{"compound": "GeSb2Te4", "system": "sheet, -1% uniaxial strain along a shortest lattice vector", "method": "HSE06@PBE", "theoretical band gap [eV]": 0.67}
{"compound": "Al1 Ir1 O4", "space_group": "Cmmm", "method": "MACE-MPA-0 (machine-learned potential)", "energy relative to the I41md order [meV/atom]": 31.81}
{"compound": "Al1 As1 Cs1 H1", "space_group": "P3m1", "system": "+2.4% biaxial strain in the (0001) plane", "method": "TM", "mean electron mass [m_e]": 0.19}
{"compound": "As1 H4 K1", "space_group": "C2", "method": "DFT (PBEsol)", "volume [Å³/atom]": 14.4}
{"compound": "Al2 N3 Sc1", "space_group": "Amm2", "method": "DFT (PBEsol)", "volume [Å³/atom]": 11.0}
{"compound": "Se1 Te2 Zn3", "space_group": "C222", "system": "-0.75% biaxial strain in the (001) plane", "method": "DFT (PBEsol)", "hole mass (harmonic mean over directions) [m_e]": 0.311, "energy relative to the unstrained cell [meV/atom]": 0.970, "mean in-plane stress, positive in tension [GPa]": -0.721}
{"compound": "Si3 Te4", "space_group": "R-3m", "method": "vdW-DF-cx", "density of states within about 0.2 eV of the Fermi level [states/eV per atom]": 0.413}
{"compound": "Sc2Se3", "space_group": "Fddd", "system": "-1.5% uniaxial strain along [001]", "method": "DFT (PBEsol)", "energy relative to the unstrained cell [meV/atom]": 1.646, "uniaxial stress, positive in tension [GPa]": -1.424}
{"compound": "Sc3Hf2TaPt6", "space_group": "Cmmm", "method": "DFT (PBEsol)", "volume [Å³/atom]": 17.4}
{"compound": "TaRu4Al3", "space_group": "Cmmm", "method": "PET-MAD-S 1.6 (machine-learned potential)", "bulk modulus [GPa]": 204}
{"compound": "H1 I2 Lu1", "space_group": "P63/mmc", "system": "+0.8% uniaxial strain along [11-20]", "method": "HSE06+D3", "lattice constant a [Å]": 3.915, "mean distance to the nearest neighbour [Å]": 2.658, "shortest distance from I to its first shell of neighbours [Å]": 3.067, "longest distance from I to its first shell of neighbours [Å]": 3.076}
{"compound": "gallium(III) telluride", "space_group": "P61", "experiment": "Ga2Te3 (α, cubic, F-43m): electron mass = 0.39 m_e", "method": "DFT (PBEsol)", "mean electron mass [m_e]": 0.21}